When BCuF₅ in P4/n, no. 85 is calculated with r2SCAN, the formation energy from the elements is -2.52 eV per atom.